First-principles data

| compound | functional | static permittivity |
|---|---|---|
| SiO2 in the CHA framework with CF2 at 3 bridging sites | PBE perturbation theory for the electronic part and Born charges, with r2SCAN-D4 force constants | 3.10 |